[HSE06 on r2SCAN geometries] amorphous indium zinc oxide with an atomic In:Zn ratio of 1:5, O atom (bonded to 2 In and 2 Zn; 2.99 Å from the defect) at interstitial H (charge +1; as a hydroxyl; nearest metals Zn at 2.3 Å, Zn at 2.4 Å, Zn at 2.5 Å, Zn at 2.6 Å and Zn at 3.1 Å) (remark: such values missed their lab check; a learned potential made the glass; the sign means little, as η is near 1): electric quadrupole coupling constant C_Q of the O-17 nucleus = -2.48 MHz